Calculated properties

Formula & Space group & Case & Method & Remark & Result \\
\hline
intermetallic Pt$_{5}$Cu$_{4}$ & No. 139 & - & DFT-PBEsol & without LO-TO splitting & maximum zone-center phonon frequency (no LO-TO splitting) 202 cm⁻¹ \\
Li6AsSb & P-6m2 & - & DFT-HSE06 & - & theoretical largest eigenvalue gap in the neighborhood of the Fermi level 0.891 eV; theoretical gap between the highest occupied and lowest unoccupied levels 0.891 eV \\
TiPtS$_{3}$Se & No. 8 & neutral sulfur-site vacancy (site 2 of 3), pure-element reservoirs, 36-atom supercell & rev-vdW-DF2 & doubtful: it includes the strain energy of another functional's geometry & ΔE$_{f}$ 2.02 eV \\
chalcopyrite cadmium silicon arsenide & No. 122 & - & DFT-PBEsol & - & incompressibility 67 GPa \\
intermetallic Y$_{3}$Tl & No. 166 & indium incorporated on the thallium sublattice, 1-in-9 doping, with +0.75% equibiaxial strain parallel to (111) & DFT-PBEsol & - & density of states within about 0.4 eV of the Fermi energy 1.222 states/eV per atom \\
scandium aluminate perovskite & - & bromine incorporated on the oxygen sublattice (site 1 of 2), on 1 of 24 sublattice sites & DFT-HSE06 & doubtful: the cell, or its vacuum, may be too small for this result & theoretical largest eigenvalue gap in the neighborhood of the Fermi level 4.295 eV; theoretical gap between the highest occupied and lowest unoccupied levels 1.696 eV; largest local spin magnetic moment μ$_{spin}$ 0.327 μ_B \\
intermetallic PtAg$_{3}$Zn$_{4}$ & - & (110)-oriented film, thickness of about 8 Å, with substitution of the outermost Ag by In & DFT-HSE06 & - & density of states within about 0.2 eV of the Fermi energy 0.286 states/eV per atom \\
zirconium ruthenium cobalt boride ZrRuCo$_{2}$B & No. 123 & neutral cobalt-site vacancy, pure-element reservoirs, 30-atom supercell & DFT-r2SCAN & - & ΔE$_{f}$ 0.75 eV \\